At the r²SCAN+rVV10 level, an isolated slab with 8 metal-atom layers built from bulk ferroelectric Pca21 HfO2 in the (101) orientation (biaxially strained by +3%, positive and negative faces capped with OH⁻ and H⁺ respectively, 1 of each per 39 Å² cell, polar axis [001]) (remark: not checked against measurements) shows a CN_eff (cation layer 7 from the polarization's positive face) of 6.4 and a CN_eff (cation layer 8 from the polarization's positive face) of 4.9. According to r²SCAN+rVV10, an isolated slab with 8 metal-atom layers built from bulk ferroelectric Pca21 Hf0.5Zr0.5O2 in the (011) orientation (polar axis along c, alternating Hf and Zr planes, 1 H2O adsorbed per 37 Å² surface cell on each side) (remark: not checked against measurements; it may have no barrier to the lower form; only metastable) has a CN_eff (cation layer 7 from the polarization's positive face) of 6.3 and a CN_eff (cation layer 8 from the polarization's positive face) of 5.7. According to r²SCAN+rVV10, an isolated slab with 8 metal-atom layers built from bulk ferroelectric Pca21 ZrO2 in the (011) orientation (polar axis ∥ c, 1 (O → NH)/38 Å² on each face, +/− faces defined by as-cut P) (remark: not checked against measurements; the film left that phase as it relaxed, and what it became depends on the search) has a CN_eff (cation layer 7 from the polarization's positive face) of 6.4 and a CN_eff (cation layer 8 from the polarization's positive face) of 5.6.